First-principles data

amorphous indium gallium oxide with an atomic In:Ga ratio of 1:1, O atom (bonded to 1 In and 2 Ga; 3.09 Å from the defect) at an O vacancy holding one H (charge +1; as H on metal; the missing O was bonded to 3 Ga; nearest metals Ga at 1.7 Å, Ga at 2.0 Å, Ga at 2.3 Å, Ga at 3.3 Å and In at 3.5 Å) by LAK on r2SCAN geometries (remark: such values missed their lab check; a learned potential made the glass) → ¹⁷O quadrupolar coupling constant C_Q 4.94 MHz
amorphous gallium zinc oxide with an atomic Ga:Zn ratio of 1:2, O atom (bonded to 2 Ga and 1 Zn; 3.20 Å from the defect) at an O vacancy with one H 2.8 Å away (charge -1; as H on metal; the missing O was bonded to 3 Ga; the metals nearest to the vacant site are Ga at 1.5 Å, Ga at 1.6 Å, Ga at 2.5 Å, Zn at 3.3 Å and Zn at 3.7 Å) by HSE06 on r2SCAN geometries (remark: such values missed their lab check; a learned potential made the glass; metals trap two of the electrons, and in HSE06 such forms are almost never as stable as charge +1) → ¹⁷O quadrupolar coupling constant C_Q 6.04 MHz
amorphous indium zinc oxide with an atomic In:Zn ratio of 1:3, O atom (bonded to 2 In and 2 Zn; 3.60 Å from the defect) at an O vacancy with one H 2.1 Å away (charge -1; as H on metal; the missing O was bonded to 2 In and 2 Zn; the metals nearest to the vacant site are Zn at 1.7 Å, In at 2.0 Å, Zn at 2.3 Å, In at 2.6 Å and Zn at 2.6 Å) by HSE06 on r2SCAN geometries (remark: such values missed their lab check; a learned potential made the glass; it may ionize in a larger cell; metals trap two of the electrons, and in HSE06 such forms are almost never as stable as charge +1; the sign means little, as η is near 1) → ¹⁷O quadrupolar coupling constant C_Q -2.47 MHz
amorphous indium gallium oxide with an atomic In:Ga ratio of 1:2, O atom (bonded to 2 In and 1 Ga at 1.83 to 2.20 Å), quenched sample no. 3, free of defects by r2SCAN meta-GGA (remark: such values missed their lab check; a learned potential made the glass) → ¹⁷O quadrupolar coupling constant C_Q 5.23 MHz, asymmetry parameter η of the electric field gradient tensor 0.23
amorphous indium gallium oxide with an atomic In:Ga ratio of 1:5, O atom (bonded to 3 Ga at 1.86 to 1.89 Å), quenched sample no. 3, free of defects by r2SCAN meta-GGA (remark: such values missed their lab check; a learned potential made the glass) → ¹⁷O quadrupolar coupling constant C_Q 5.38 MHz, asymmetry parameter η of the electric field gradient tensor 0.37
amorphous In-Zn oxide (In:Zn = 5:1), O atom (bonded to 3 In and 1 Zn; 2.91 Å from the defect) at an O vacancy holding one H (charge -1; as H on metal; the missing O was bonded to 4 In; nearest metals In at 1.7 Å, In at 2.4 Å, In at 2.4 Å, In at 2.8 Å and Zn at 3.4 Å) by LAK on r2SCAN geometries (remark: such values missed their lab check; a learned potential made the glass; metals trap two of the electrons, and in HSE06 such forms are almost never as stable as charge +1) → ¹⁷O quadrupolar coupling constant C_Q -2.12 MHz
amorphous gallium zinc oxide with an atomic Ga:Zn ratio of 2:1, O atom (bonded to 3 Ga; 2.88 Å from the defect) at an O vacancy (charge 0; the missing O was bonded to 2 Ga and 1 Zn; nearest metals Ga at 1.4 Å, Ga at 1.6 Å, Zn at 2.4 Å, Ga at 3.1 Å and Ga at 3.3 Å) by r2SCAN meta-GGA (remark: such values missed their lab check; a learned potential made the glass) → ¹⁷O quadrupolar coupling constant C_Q 6.11 MHz, asymmetry parameter η of the electric field gradient tensor 0.28
amorphous In-Ga-Zn-O (In:Ga:Zn = 3:2:1), O atom (bonded to 2 In and 1 Ga; 3.76 Å from the defect) at interstitial H (charge -1; as H on metal; nearest metals Ga at 1.7 Å, Ga at 1.9 Å, Ga at 2.8 Å, Ga at 2.9 Å and In at 3.3 Å) by LAK on r2SCAN geometries (remark: such values missed their lab check; a learned potential made the glass; usually not the lowest form at this charge) → ¹⁷O quadrupolar coupling constant C_Q 5.27 MHz
amorphous In-Ga-Zn oxide (In:Ga:Zn = 2:1:3), O atom (bonded to 1 In and 2 Ga; 3.46 Å from the defect) at an O vacancy (charge +2; the missing O was bonded to 2 In and 1 Zn; nearest metals In at 2.3 Å, In at 2.5 Å, Zn at 2.8 Å, Ga at 2.9 Å and Ga at 3.0 Å) by r2SCAN meta-GGA (remark: such values missed their lab check; a learned potential made the glass) → ¹⁷O quadrupolar coupling constant C_Q 4.76 MHz, asymmetry parameter η of the electric field gradient tensor 0.07
amorphous In-Ga-Zn-O (In:Ga:Zn = 3:1:1), O atom (bonded to 4 In; 2.53 Å from the defect) at an O vacancy with one H 3.9 Å away (charge -1; as H on metal; the missing O was bonded to 2 In and 1 Zn; the metals nearest to the vacant site are Ga at 1.1 Å, Zn at 1.8 Å, Zn at 2.0 Å, In at 3.3 Å and Zn at 3.4 Å) by LAK on r2SCAN geometries (remark: such values missed their lab check; a learned potential made the glass; it may ionize in a larger cell; metals trap two of the electrons, and in HSE06 such forms are almost never as stable as charge +1) → ¹⁷O quadrupolar coupling constant C_Q 1.86 MHz
amorphous In-Zn oxide (In:Zn = 1:5), O atom (bonded to 4 Zn; 2.74 Å from the defect) at two interstitial H from a split H2 (charge 0; as one H on metal and a hydroxyl; the metals nearest to either H are Zn at 1.7 Å, Zn at 1.7 Å, Zn at 2.3 Å, Zn at 2.4 Å and Zn at 2.6 Å) by LAK on r2SCAN geometries (remark: such values missed their lab check; a learned potential made the glass) → ¹⁷O quadrupolar coupling constant C_Q 2.14 MHz
amorphous In-Ga-Zn-O (In:Ga:Zn = 5:1:6), O atom (bonded to 1 Ga and 2 Zn at 1.82 to 1.94 Å), quenched sample no. 6, free of defects by HSE06 on r2SCAN geometries (remark: such values missed their lab check; a learned potential made the glass) → ¹⁷O quadrupolar coupling constant C_Q 3.22 MHz
amorphous In-Ga-Zn oxide (In:Ga:Zn = 2:1:1), O atom (of a hydroxyl; neighbours Ga at 1.88 Å (which has 4 O), Ga at 1.92 Å (5 O); H at 0.981 Å; 0.98 Å from the defect) at interstitial H (charge +1; as a hydroxyl; nearest metals Ga at 2.4 Å, Ga at 2.6 Å, Ga at 2.8 Å, In at 3.1 Å and Zn at 3.1 Å) by LAK on r2SCAN geometries (remark: such values missed their lab check; a learned potential made the glass; the sign means little, as η is near 1) → ¹⁷O quadrupolar coupling constant C_Q 7.13 MHz, asymmetry parameter η of the electric field gradient tensor 0.94
amorphous In-Ga-Zn oxide (In:Ga:Zn = 1:3:6), O atom (bonded to 3 Zn at 1.83 to 1.95 Å), defect-free, quenched sample 8 by r2SCAN meta-GGA (remark: such values missed their lab check; a learned potential made the glass) → ¹⁷O quadrupolar coupling constant C_Q 5.22 MHz, asymmetry parameter η of the electric field gradient tensor 0.28
amorphous In-Ga-Zn-O (In:Ga:Zn = 3:1:2), O atom (bonded to 2 In, 1 Ga and 1 Zn; 3.21 Å from the defect) at interstitial H (charge -1; as a hydroxyl; nearest metals Zn at 2.6 Å, In at 2.8 Å, Ga at 2.8 Å, In at 2.8 Å and Zn at 2.9 Å) by HSE06 on r2SCAN geometries (remark: such values missed their lab check; a learned potential made the glass; it may ionize in a larger cell; metals trap two of the electrons, and in HSE06 such forms are almost never as stable as charge +1) → ¹⁷O quadrupolar coupling constant C_Q 3.74 MHz
amorphous In-Ga-Zn-O (In:Ga:Zn = 1:3:2), O atom (bonded to 2 In, 1 Ga and 1 Zn; 2.79 Å from the defect) at an O vacancy holding one H (charge +1; as H on metal; the missing O was bonded to 2 In, 1 Ga and 1 Zn; nearest metals In at 2.0 Å, Zn at 2.1 Å, In at 2.4 Å, Ga at 3.0 Å and Ga at 3.3 Å) by HSE06 on r2SCAN geometries (remark: such values missed their lab check; a learned potential made the glass) → ¹⁷O quadrupolar coupling constant C_Q 3.43 MHz
amorphous In-Ga-Zn-O (In:Ga:Zn = 5:1:3), O atom (bonded to 3 In and 1 Zn; 3.24 Å from the defect) at an O vacancy (charge +2; the missing O was bonded to 2 In and 2 Zn; nearest metals Zn at 2.4 Å, In at 2.6 Å, Zn at 2.6 Å, In at 2.7 Å and In at 3.3 Å) by HSE06 on r2SCAN geometries (remark: such values missed their lab check; a learned potential made the glass; includes a lasting rearrangement of the glass) → ¹⁷O quadrupolar coupling constant C_Q 1.71 MHz
amorphous In-Ga-Zn oxide (In:Ga:Zn = 4:1:1), O atom (bonded to 4 In; 2.77 Å from the defect) at interstitial H (charge -1; as a hydroxyl; nearest metals In at 2.5 Å, In at 2.7 Å, In at 2.8 Å, In at 3.2 Å and In at 3.3 Å) by r2SCAN meta-GGA (remark: such values missed their lab check; a learned potential made the glass; metals trap two of the electrons, and in HSE06 such forms are almost never as stable as charge +1; includes a lasting rearrangement of the glass) → ¹⁷O quadrupolar coupling constant C_Q 3.08 MHz, asymmetry parameter η of the electric field gradient tensor 0.12
amorphous indium zinc oxide with an atomic In:Zn ratio of 2:1, O atom (bonded to 4 In; 3.53 Å from the defect) at an O vacancy (charge +2; the missing O was bonded to 2 In and 2 Zn; nearest metals Zn at 2.0 Å, In at 2.2 Å, Zn at 2.3 Å, In at 2.4 Å and In at 3.6 Å) by r2SCAN meta-GGA (remark: such values missed their lab check; a learned potential made the glass; includes a lasting rearrangement of the glass) → ¹⁷O quadrupolar coupling constant C_Q 1.81 MHz, asymmetry parameter η of the electric field gradient tensor 0.85
non-crystalline In<sub>2</sub>O<sub>3</sub>, O atom (bonded to 3 In; to 4 In without the defect; 3.49 Å from the defect) at interstitial H (charge -1; as a hydroxyl; nearest metals In at 2.5 Å, In at 2.6 Å, In at 2.8 Å, In at 2.9 Å and In at 3.3 Å) by r2SCAN meta-GGA (remark: such values missed their lab check; a learned potential made the glass; it may ionize in a larger cell; metals trap two of the electrons, and in HSE06 such forms are almost never as stable as charge +1) → ¹⁷O quadrupolar coupling constant C_Q 4.59 MHz, asymmetry parameter η of the electric field gradient tensor 0.10
amorphous gallium zinc oxide with an atomic Ga:Zn ratio of 1:5, O atom (bonded to 4 Zn; 3.05 Å from the defect) at an O vacancy (charge 0; the missing O was bonded to 5 Zn; nearest metals Zn at 1.9 Å, Zn at 2.0 Å, Zn at 2.1 Å, Zn at 2.4 Å and Zn at 2.6 Å) by LAK on r2SCAN geometries (remark: such values missed their lab check; a learned potential made the glass) → ¹⁷O quadrupolar coupling constant C_Q -2.48 MHz
amorphous In-Ga-Zn-O (In:Ga:Zn = 1:1:4), O atom (bonded to 1 In, 2 Ga and 1 Zn; to 1 In, 1 Ga and 1 Zn without the defect; 3.21 Å from the defect) at an O vacancy with one H 4.2 Å away (charge -1; as H on metal; the missing O was bonded to 1 In and 3 Zn; the metals nearest to the vacant site are Ga at 1.5 Å, In at 1.8 Å, Zn at 2.5 Å, Zn at 2.6 Å and Zn at 3.3 Å) by r2SCAN meta-GGA (remark: such values missed their lab check; a learned potential made the glass; metals trap two of the electrons, and in HSE06 such forms are almost never as stable as charge +1) → ¹⁷O quadrupolar coupling constant C_Q 3.17 MHz, asymmetry parameter η of the electric field gradient tensor 0.46
non-crystalline Ga<sub>2</sub>O<sub>3</sub>, O atom (bonded to 3 Ga at 1.86 to 1.98 Å), quenched sample no. 8, free of defects by r2SCAN meta-GGA (remark: such values missed their lab check; a learned potential made the glass) → ¹⁷O quadrupolar coupling constant C_Q 4.19 MHz, asymmetry parameter η of the electric field gradient tensor 0.26
amorphous gallium zinc oxide with an atomic Ga:Zn ratio of 1:1, O atom (bonded to 3 Ga and 1 Zn; 3.53 Å from the defect) at an O vacancy (charge +2; the missing O was bonded to 1 Ga and 3 Zn; nearest metals Ga at 2.1 Å, Zn at 2.2 Å, Zn at 2.3 Å, Zn at 2.4 Å and Zn at 3.7 Å) by LAK on r2SCAN geometries (remark: such values missed their lab check; a learned potential made the glass; the sign means little, as η is near 1) → ¹⁷O quadrupolar coupling constant C_Q 2.31 MHz